Relaxed structures from a DFT study of one In atom on free-standing pristine monolayer 1H-WSe2, at 2% biaxial tension

They can include metastable forms and reference structures, such as a clean host or a free molecule. Learned potentials proposed many of the starting structures, and made any amorphous part.

A slab (InSe54W27, net moment 1 μB), relaxed in r2SCAN+rVV10:
82
Lattice="15.1432 8.743 0 -15.1432 8.743 0 0 0 17" pbc="T T F"
Se -1.683 0.971 5.798
Se 1.69 0.977 5.762
Se -6.737 3.888 5.76
Se -3.372 3.884 5.764
Se 0.004 3.884 5.763
Se 3.369 3.888 5.76
Se 6.735 3.889 5.76
Se -11.778 6.806 5.764
Se -8.415 6.802 5.755
Se -5.05 6.799 5.755
Se -1.684 6.793 5.76
Se 1.682 6.799 5.755
Se 5.047 6.801 5.755
Se 8.411 6.806 5.764
Se 11.777 6.801 5.798
Se -10.092 9.718 5.76
Se -6.73 9.714 5.755
Se -3.366 9.709 5.76
Se -0.002 9.709 5.76
Se 3.363 9.714 5.755
Se 6.724 9.718 5.76
Se 10.085 9.72 5.762
Se -5.044 12.625 5.764
Se -1.684 12.618 5.762
Se 1.677 12.625 5.763
Se 5.041 12.632 5.759
Se -0.002 15.543 5.797
W 3.373 1.947 7.405
W 0.029 1.952 7.411
W -8.418 4.862 7.398
W -5.054 4.862 7.4
W -1.683 4.853 7.403
W 1.686 4.862 7.4
W 5.051 4.862 7.398
W 8.416 4.86 7.404
W -13.439 7.793 7.411
W -10.09 7.774 7.4
W -6.732 7.772 7.396
W -3.368 7.766 7.398
W 0.001 7.766 7.398
W 3.364 7.771 7.396
W 6.723 7.773 7.4
W 10.071 7.793 7.411
W 13.46 7.771 7.435
W -8.408 10.687 7.398
W -5.051 10.679 7.4
W -1.684 10.676 7.405
W 1.683 10.679 7.4
W 5.041 10.687 7.398
W 8.403 10.691 7.405
W 11.746 10.695 7.411
W -3.359 13.57 7.411
W -0.008 13.57 7.411
W 3.36 13.602 7.403
Se -1.684 1.019 9.041
Se -6.74 3.895 9.041
Se -3.377 3.899 9.044
Se 0.009 3.899 9.045
Se 3.372 3.894 9.041
Se 6.731 3.887 9.039
Se -11.762 6.802 9.044
Se -8.411 6.802 9.04
Se -5.052 6.802 9.04
Se -1.684 6.798 9.039
Se 1.684 6.802 9.04
Se 5.043 6.801 9.04
Se 8.395 6.803 9.045
Se 11.736 6.777 9.041
Se -10.085 9.717 9.041
Se -6.732 9.711 9.04
Se -3.369 9.703 9.041
Se 0.002 9.703 9.04
Se 3.364 9.711 9.039
Se 6.717 9.718 9.041
Se -5.055 12.613 9.045
Se 1.688 12.613 9.045
Se 5.045 12.63 9.039
Se 0.04 15.519 9.042
Se 1.704 0.985 9.058
Se 10.071 9.728 9.058
Se -1.683 12.602 9.058
In 13.459 7.773 11.245

A slab (InSe54W27, net moment 1 μB), relaxed in r2SCAN+rVV10:
82
Lattice="15.1432 8.743 0 -15.1432 8.743 0 0 0 17" pbc="T T F"
Se 1.662 0.96 5.798
Se -3.392 3.877 5.76
Se -0.031 3.879 5.762
Se 3.343 3.873 5.798
Se 6.718 3.879 5.762
Se -8.439 6.784 5.764
Se -5.075 6.792 5.76
Se -1.71 6.791 5.76
Se 1.655 6.786 5.764
Se 5.032 6.786 5.764
Se 8.397 6.791 5.76
Se 11.762 6.792 5.76
Se -10.118 9.703 5.798
Se -6.751 9.708 5.764
Se -3.387 9.704 5.756
Se -0.023 9.701 5.756
Se 3.344 9.696 5.76
Se 6.71 9.701 5.756
Se 10.074 9.704 5.756
Se 13.438 9.708 5.764
Se -5.065 12.62 5.76
Se -1.703 12.617 5.756
Se 1.662 12.611 5.76
Se 5.026 12.611 5.76
Se 8.39 12.617 5.756
Se -0.017 15.527 5.764
Se 3.343 15.52 5.762
W 3.344 1.931 7.435
W -0.044 1.953 7.412
W -5.075 4.847 7.399
W -1.713 4.85 7.405
W 1.631 4.855 7.412
W 5.056 4.854 7.412
W 8.4 4.85 7.405
W -10.125 7.729 7.412
W -6.756 7.762 7.404
W -3.391 7.764 7.399
W -0.027 7.764 7.401
W 3.343 7.755 7.404
W 6.714 7.764 7.401
W 10.078 7.764 7.399
W 13.443 7.762 7.404
W -8.411 10.696 7.412
W -5.063 10.676 7.401
W -1.704 10.674 7.397
W 1.659 10.668 7.399
W 5.028 10.668 7.399
W 8.391 10.674 7.397
W 11.75 10.676 7.401
W -3.381 13.59 7.399
W -0.023 13.582 7.401
W 3.344 13.579 7.405
W 6.71 13.581 7.401
W 1.668 16.472 7.412
Se 1.62 0.936 9.042
Se -3.399 3.877 9.041
Se 3.343 3.921 9.042
Se -8.428 6.772 9.045
Se -5.071 6.789 9.039
Se -1.713 6.797 9.041
Se 1.65 6.802 9.045
Se 5.037 6.802 9.045
Se 8.4 6.797 9.041
Se 11.758 6.789 9.039
Se -10.076 9.679 9.042
Se -6.735 9.705 9.045
Se -3.383 9.704 9.04
Se -0.025 9.705 9.04
Se 3.343 9.7 9.039
Se 6.712 9.705 9.04
Se 10.071 9.704 9.04
Se 13.422 9.705 9.045
Se -5.058 12.62 9.041
Se -1.705 12.613 9.04
Se 1.658 12.605 9.041
Se 5.029 12.605 9.041
Se 8.392 12.613 9.04
Se -0.028 15.515 9.045
Se -0.045 3.887 9.059
Se 6.732 3.887 9.058
Se 3.343 15.505 9.059
In 3.344 1.931 11.244

A slab (InSe54W27, net moment 1 μB), relaxed in r2SCAN+rVV10:
82
Lattice="15.1432 8.743 0 -15.1432 8.743 0 0 0 17" pbc="T T F"
Se -0.474 15.3 6.71
Se 0.006 3.988 6.843
Se 3.362 4.176 6.758
Se -11.468 6.732 6.832
Se -8.164 6.661 6.766
Se -4.979 6.735 6.85
Se 11.569 6.711 6.835
Se -1.683 6.805 6.849
Se 8.328 6.777 6.85
Se 1.652 6.912 6.848
Se -3.443 9.648 6.845
Se 6.739 9.72 6.847
Se -1.866 12.482 6.832
Se 1.725 1.234 6.864
Se -3.328 3.839 6.859
Se 6.671 3.879 6.859
Se 5.032 6.892 6.851
Se -10.171 9.694 6.907
Se -6.775 9.671 6.859
Se -0.053 9.727 6.856
Se 10.102 9.672 6.855
Se 13.489 9.654 6.897
Se 3.349 9.762 6.862
Se 8.487 12.55 6.851
Se -5.159 12.565 6.858
Se 1.631 12.615 6.871
Se 5.108 12.597 6.853
W -0.025 2.092 8.503
W 3.342 2.442 8.503
W -8.299 4.797 8.503
W -4.997 4.8 8.504
W 8.329 4.837 8.504
W -1.676 4.879 8.503
W 1.689 5.001 8.504
W 5.03 4.965 8.504
W -9.678 7.545 8.503
W 13.202 7.649 8.502
W -6.644 7.704 8.504
W -3.359 7.733 8.504
W 9.991 7.728 8.503
W -0.035 7.81 8.504
W 3.343 7.839 8.504
W 6.704 7.806 8.504
W -11.984 8.654 8.502
W -5.114 10.624 8.504
W -1.794 10.604 8.503
W 8.437 10.637 8.503
W 11.789 10.64 8.503
W -8.441 10.679 8.504
W 1.637 10.695 8.503
W 5.073 10.685 8.503
W -0.231 13.394 8.501
W -3.5 13.518 8.503
W 3.417 13.506 8.502
In 1.265 15.705 8.497
Se 1.724 1.233 10.142
Se -3.328 3.839 10.148
Se 6.671 3.878 10.149
Se -10.172 9.694 10.1
Se -6.775 9.671 10.149
Se 13.489 9.653 10.108
Se 3.348 9.763 10.145
Se -5.158 12.566 10.15
Se 1.631 12.616 10.133
Se 0.006 3.987 10.164
Se 3.362 4.176 10.25
Se -11.471 6.732 10.172
Se -8.166 6.661 10.24
Se -4.98 6.735 10.158
Se 11.571 6.712 10.17
Se -1.683 6.804 10.159
Se 8.328 6.778 10.158
Se 1.652 6.912 10.16
Se 5.032 6.892 10.157
Se -3.443 9.648 10.163
Se -0.052 9.728 10.151
Se 6.738 9.721 10.16
Se 10.103 9.672 10.151
Se -1.864 12.484 10.173
Se 8.487 12.55 10.156
Se 5.107 12.597 10.152
Se -0.471 15.302 10.29

A slab (InSe54W27, net moment 1 μB), relaxed in r2SCAN+rVV10:
82
Lattice="15.1432 8.743 0 -15.1432 8.743 0 0 0 17" pbc="T T F"
Se 13.019 9.545 6.182
Se -12.986 9.57 6.202
Se -3.464 3.882 6.388
Se -1.673 6.956 6.399
Se 9.937 9.674 6.445
Se -3.475 15.435 6.407
Se 0.021 15.447 6.372
Se 3.489 15.429 6.434
Se -6.732 3.885 6.517
Se -8.366 6.757 6.509
Se -5.055 6.79 6.499
Se 8.354 6.765 6.507
Se -9.937 9.669 6.484
Se -6.699 9.689 6.511
Se 0.02 9.717 6.518
Se 3.366 9.699 6.53
Se 6.686 9.686 6.52
Se -3.377 9.753 6.474
Se -8.432 12.612 6.545
Se -5.091 12.595 6.486
Se -1.698 12.6 6.46
Se 1.718 12.588 6.482
Se 5.084 12.584 6.509
Se 3.322 3.918 6.637
Se 1.687 6.754 6.641
Se 5.021 6.788 6.554
Se -0.004 3.906 6.88
In 0.028 1.117 7.47
W -1.919 5.036 8.002
W -1.761 16.38 7.982
W 1.782 16.387 8.001
W -5.007 4.833 8.136
W -10.046 7.728 8.133
W 10.059 7.745 8.107
W -3.38 7.824 8.109
W -11.584 10.648 8.125
W -5.04 10.681 8.149
W -1.691 10.694 8.128
W 8.367 10.666 8.149
W 11.606 10.666 8.057
W -3.399 13.563 8.106
W 0.005 13.578 8.077
W 3.406 13.561 8.133
W 5.059 4.858 8.212
W -6.709 7.751 8.158
W -0.021 7.801 8.183
W 3.377 7.807 8.21
W 6.71 7.757 8.177
W -8.353 10.644 8.176
W 1.692 10.69 8.16
W 5.043 10.675 8.175
W -6.732 13.576 8.158
W 6.744 13.574 8.166
W 1.703 4.91 8.418
W -0.716 3.133 9.188
Se -13.384 9.699 9.621
Se 0.008 15.552 9.649
Se 13.282 9.645 9.687
Se -1.678 12.645 9.747
Se -3.374 15.51 9.725
Se -3.265 3.789 9.844
Se -6.696 3.873 9.795
Se -8.388 6.771 9.802
Se -5.014 6.788 9.777
Se -1.739 6.831 9.762
Se 5.054 6.807 9.85
Se 8.418 6.782 9.79
Se -10.011 9.645 9.815
Se -6.683 9.685 9.816
Se -3.357 9.731 9.786
Se 6.717 9.703 9.819
Se 10.032 9.679 9.764
Se -0.02 9.758 9.8
Se 3.362 9.755 9.836
Se -8.377 12.602 9.82
Se -5.041 12.617 9.792
Se 1.673 12.649 9.767
Se 5.059 12.618 9.812
Se 3.377 15.517 9.752
Se 3.485 3.785 9.86
Se 1.688 6.954 9.886
Se 0.562 4.205 10.817

A slab (InSe54W27, net moment 1 μB), relaxed in r2SCAN+rVV10:
82
Lattice="15.1432 8.743 0 -15.1432 8.743 0 0 0 17" pbc="T T F"
In -0.002 0.004 5.715
Se -1.697 0.985 8.013
Se 1.695 0.985 8.012
Se -6.738 3.896 8.001
Se -3.379 3.903 8
Se -0.001 3.902 7.993
Se 3.377 3.903 8
Se 6.736 3.896 8.002
Se -11.77 6.8 7.996
Se -8.413 6.808 8.002
Se -5.053 6.809 8.001
Se -1.686 6.806 8.002
Se 1.684 6.806 8.002
Se 5.051 6.809 8.001
Se 8.411 6.808 8.002
Se 11.768 6.8 7.997
Se -10.079 9.724 7.998
Se -6.726 9.721 8.002
Se -3.369 9.714 8.002
Se -0.001 9.711 8.001
Se 3.367 9.715 8.002
Se 6.724 9.721 8.002
Se 10.077 9.724 7.998
Se -5.047 12.631 8.002
Se -1.687 12.616 7.997
Se 1.685 12.616 7.997
Se 5.046 12.632 8.002
Se -0.001 15.531 8.014
W -3.392 1.961 9.64
W 0 1.964 9.637
W 3.39 1.961 9.64
W -8.418 4.866 9.642
W -5.056 4.869 9.641
W -1.686 4.86 9.639
W 1.684 4.861 9.639
W 5.054 4.869 9.641
W 8.416 4.866 9.642
W -13.449 7.771 9.637
W -10.095 7.782 9.639
W -6.732 7.779 9.643
W -3.369 7.774 9.643
W -0.001 7.772 9.642
W 3.367 7.774 9.643
W 6.73 7.779 9.643
W 10.093 7.782 9.639
W 13.447 7.772 9.638
W -8.407 10.695 9.641
W -5.046 10.69 9.643
W -1.685 10.683 9.641
W 1.683 10.683 9.641
W 5.044 10.69 9.643
W 8.405 10.695 9.641
W -3.36 13.601 9.639
W -0.001 13.573 9.638
W 3.358 13.601 9.639
Se -1.691 0.983 11.266
Se 1.689 0.982 11.266
Se -6.737 3.895 11.283
Se -3.375 3.896 11.281
Se -0.001 3.893 11.28
Se 3.373 3.896 11.281
Se 6.735 3.895 11.283
Se -11.777 6.804 11.278
Se -8.417 6.809 11.282
Se -5.052 6.807 11.285
Se -1.685 6.802 11.281
Se 1.683 6.802 11.281
Se 5.05 6.807 11.285
Se 8.415 6.809 11.282
Se 11.775 6.804 11.278
Se -10.088 9.724 11.283
Se -6.728 9.722 11.284
Se -3.366 9.716 11.284
Se -0.001 9.712 11.282
Se 3.365 9.716 11.284
Se 6.726 9.722 11.284
Se 10.086 9.724 11.283
Se -5.044 12.634 11.281
Se -1.682 12.624 11.283
Se 1.681 12.624 11.283
Se 5.042 12.634 11.281
Se -0.001 15.538 11.264

A slab (InSe54W27, net moment 1 μB), relaxed in r2SCAN+rVV10:
82
Lattice="15.1432 8.743 0 -15.1432 8.743 0 0 0 17" pbc="T T F"
Se -1.692 0.98 5.735
Se 1.688 0.98 5.735
Se -6.738 3.892 5.717
Se -3.376 3.893 5.719
Se -0.002 3.89 5.72
Se 3.372 3.893 5.719
Se 6.734 3.892 5.717
Se -11.778 6.801 5.722
Se -8.417 6.807 5.718
Se -5.053 6.804 5.715
Se -1.686 6.799 5.719
Se 1.682 6.799 5.719
Se 5.049 6.804 5.715
Se 8.414 6.807 5.718
Se 11.774 6.801 5.722
Se -10.089 9.721 5.717
Se -6.729 9.719 5.716
Se -3.368 9.713 5.716
Se -0.002 9.709 5.717
Se 3.364 9.713 5.716
Se 6.725 9.719 5.716
Se 10.085 9.721 5.717
Se -5.045 12.631 5.719
Se -1.684 12.621 5.716
Se 1.68 12.621 5.716
Se 5.041 12.631 5.719
Se -0.002 15.535 5.736
W -3.393 1.959 7.36
W -0.002 1.961 7.364
W 3.389 1.958 7.361
W -8.419 4.863 7.358
W -5.057 4.866 7.359
W -1.687 4.858 7.361
W 1.683 4.858 7.362
W 5.053 4.866 7.359
W 8.415 4.863 7.358
W -13.45 7.769 7.363
W -10.095 7.779 7.361
W -6.733 7.776 7.357
W -3.37 7.771 7.357
W -0.002 7.768 7.358
W 3.366 7.771 7.357
W 6.729 7.776 7.357
W 10.092 7.779 7.361
W 13.446 7.769 7.363
W -8.408 10.692 7.359
W -5.047 10.687 7.357
W -1.686 10.68 7.359
W 1.682 10.68 7.359
W 5.043 10.687 7.357
W 8.404 10.692 7.359
W -3.361 13.598 7.361
W -0.002 13.569 7.361
W 3.357 13.598 7.361
Se -1.698 0.983 8.988
Se 1.694 0.983 8.988
Se -6.739 3.893 8.998
Se -3.38 3.9 9.001
Se -0.002 3.899 9.007
Se 3.376 3.9 9.001
Se 6.735 3.893 8.999
Se -11.77 6.797 9.004
Se -8.414 6.805 8.998
Se -5.053 6.806 8.999
Se -1.687 6.803 8.998
Se 1.683 6.803 8.998
Se 5.05 6.806 8.999
Se 8.41 6.805 8.998
Se 11.766 6.797 9.004
Se -10.08 9.721 9.002
Se -6.727 9.718 8.998
Se -3.369 9.711 8.998
Se -0.002 9.708 8.998
Se 3.366 9.712 8.998
Se 6.723 9.718 8.998
Se 10.076 9.721 9.002
Se -5.048 12.629 8.998
Se -1.688 12.613 9.003
Se 1.684 12.613 9.003
Se 5.044 12.629 8.997
Se -0.002 15.528 8.986
In -0.002 17.48 11.285
